First-principles data

| Crystal | Case | Method | Remark | Energy change on dissociation at 0 K [eV] |
|---|---|---|---|---|
| reaction Hf(O)H2⁺(g, rearranged) → HfH2⁺(g) + O(g) | - | ωB97M-V//ωB97X-D3(BJ) | not checked against measurements | 7.53 |
| FeF2 + CO⁺ product channel in the gas-phase dissociation of FeF2(CO)⁺ | - | ωB97M-V//ωB97X-D3(BJ) | not checked against measurements | 4.65 |
| gas-phase dissociation NbCl4(NHMe)⁺ → NbCl3(NHMe) + Cl⁺ | - | ωB97M-V//ωB97X-D3(BJ) | not checked against measurements; the ion is at best metastable | 7.09 |
| the gas-phase dissociation MoCp(CO)2(NO)⁻ → MoCp(CO)2 + NO⁻ | - | ωB97M-V//ωB97X-D3(BJ) | not checked against measurements | 3.83 |
| the gas-phase dissociation CaBr⁻ → Ca + Br⁻ | - | ωB97M-V//ωB97X-D3(BJ) | not checked against measurements | 1.43 |
| gas-phase dissociation HfCl3(OPh)⁺ → HfCl2(OPh)⁺ + Cl | - | ωB97M-V//ωB97X-D3(BJ) | not checked against measurements | 3.96 |
| the gas-phase dissociation Ir(acac)3⁻ → Ir(acac)2⁻ + acac | acac: acetylacetonato | ωB97M-V//ωB97X-D3(BJ) | not checked against measurements; the ion is at best metastable | 2.28 |
| gas-phase dissociation MoCl4(NMe2)⁺ → MoCl3(NMe2) + Cl⁺ | - | ωB97M-V//ωB97X-D3(BJ) | not checked against measurements | 6.63 |